hexagonal PtAu (space group P63/mmc), (10-10) facet, 14.5 Å thick film
functional: HSE06 hybrid DFT
density of states within about 0.4 eV of the Fermi level: 0.495 states/eV per atom

orthorhombic YCuO3 (space group Pbcm), zinc-on-copper substitution, 1 in every 8 substituted
functional: r2SCAN meta-GGA
remark: doubtful
calculated widest gap near the Fermi level: 0.569 eV

tetragonal RhPt4 (space group I4/m), (1 1 0) facet, 4.4 Å thick film
functional: SOGGA
work function: 5.5 eV

hexagonal ScTiIr (space group P-62m)
functional: PET-MAD-S 1.6 (machine-learned potential)
remark: without LO-TO splitting
highest zone-center phonon frequency: 307 cm-1

trigonal InAuCuBi (space group P3m1), (11-20) facet, 4.3 Å thick film
functional: HSE06 hybrid DFT
remark: doubtful
density of states within about 0.2 eV of the Fermi level: 0.468 states/eV per atom

orthorhombic SnSTe (space group Pmc21)
functional: rev-vdW-DF2
density of states within about 0.4 eV of the Fermi level: 0.292 states/eV per atom

tetragonal Mg2Ga5 (space group I4/mmm), neutral antisite magnesium on the gallium sublattice (9-fold site), 28-atom host supercell, Ga-rich regime
functional: r2SCAN meta-GGA
formation energy: 0.5 eV

SrSnS2 (space group P21/m), (110) surface, 8.8 Å film
functional: GGA-PBEsol
ionization energy: 3.7 eV

tetragonal ScTi4Rh5 (space group P4/mmm), (1 1 0) facet, 8.4 Å thick film
functional: HSE06 hybrid DFT
density of states within about 0.2 eV of the Fermi level: 0.406 states/eV per atom

rhombohedral RhCo4 (space group R-3m), (10-11) facet, 8.8 Å thick film
functional: r2SCAN meta-GGA
density of states within about 0.2 eV of the Fermi level: 0.895 states/eV per atom
spin polarisation near the Fermi level: -58.60 %
largest spin moment on one atom: 2.171 μB

orthorhombic Zr3CoGe2 (space group Pnma), (0 0 1) facet, 10.4 Å thick film
functional: HSE06 hybrid DFT
work function: 4.1 eV

La4Ru4SnGeSi2 (space group I4mm)
functional: GGA-PBEsol
bulk modulus: 78 GPa